near-interface As vacancy at Al2O3 on As-terminated In0.5Ga0.5As(001), 6.8 Å into the In0.5Ga0.5As from interface 1, the upper As-terminated (001) face of In0.5Ga0.5As against Al2O3, at a site bonded to 2 Ga + 2 In by HISS (remark: one site in one model; a metastable level in HSE06; the same calculation in HSE06 missed its lab check) -> Fermi level position above the In0.5Ga0.5As VBM where the stable charge state changes between +3 and +2 0.20 eV